Simulation summary

| Formula | Symmetry | Functional | Result | expt. |
|---|---|---|---|---|
| In3GaP4 | I-42m | r2SCAN | mass per unit volume 4.60 g/cm³; E_coh 3.35 eV per atom | - |
| Cu10Sn3 | P63/m | PBEsol | mass per unit volume 9.27 g/cm³; E_hull (compound itself excluded from the hull) 19 meV/atom; N(EF) 0.23 per eV per atom | Cu10Sn3 (ζ-bronze, P63): density = 8.95 g/cm³ (directly measured density) |
| post-perovskite CaRhO3 | - | PBEsol | mass per unit volume 5.81 g/cm³; E_hull (compound itself excluded from the hull) -26 meV/atom; N(EF) 0.35 per eV per atom | - |
| Cu4Al3 | R-3 | r2SCAN | mass per unit volume 6.30 g/cm³; E_hull (compound itself excluded from the hull) 24 meV/atom; E_coh 3.98 eV per atom; N(EF) 0.15 per eV per atom | Cu4Al3 (ζ): density = 5.6 g/cm³ |
| CdSnSbAs | Cc | r2SCAN+rVV10 | mass per unit volume 5.72 g/cm³; E_hull (compound itself excluded from the hull) 10 meV/atom; E_coh 2.75 eV per atom | - |
| BiNiSe | P213 | r2SCAN+rVV10 | mass per unit volume 9.72 g/cm³; E_hull (compound itself excluded from the hull) -1 meV/atom; E_coh 3.66 eV per atom; N(EF) 0.49 per eV per atom | - |
| Nb4VGe3 | I4/mcm | r2SCAN | mass per unit volume 8.29 g/cm³; E_hull (compound itself excluded from the hull) -7 meV/atom; E_coh 5.80 eV per atom; N(EF) 0.34 per eV per atom | - |
| Ir16Si15As | Cm | r2SCAN | mass per unit volume 12.96 g/cm³; E_hull (compound itself excluded from the hull) 15 meV/atom; E_coh 6.54 eV per atom; N(EF) 0.37 per eV per atom | - |